bare (100) face of TiN vs. amorphous SiO$_2$ with 4.1 OH per nm², initial uptake of bis(cyclopentadienyl)ruthenium after the inhibitor acetylacetone (enol) (100 Pa; a layer with a one-molecule gap in each cell wherever it stays), precursor pressure of 10 Pa by transition-state theory on optB88-vdW//r2SCAN+rVV10 (no better than guessing on published processes) (remark: r2SCAN+rVV10 missed its lab check on sticking probabilities; first steps on ideal surfaces, not a film's selectivity; one patch of a glass that a learned potential made; the limits are for a further step that takes 1 s or no time; the slab has a lower form; this approach missed its lab check on selectivity; uptake on TiN(100) may be too low) → lower limit of lg(r_TiN(100)/r_SiO$_2$) at 150 °C -17.6, lower limit of lg(r_TiN(100)/r_SiO$_2$) at 250 °C -17.4, lower limit of lg(r_TiN(100)/r_SiO$_2$) at 350 °C -17.3, log10 of the TiN(100)/SiO$_2$ uptake rate ratio, upper limit, at 150 °C -10.1, log10 of the TiN(100)/SiO$_2$ uptake rate ratio, upper limit, at 250 °C -8.9, log10 of the TiN(100)/SiO$_2$ uptake rate ratio, upper limit, at 350 °C -8.1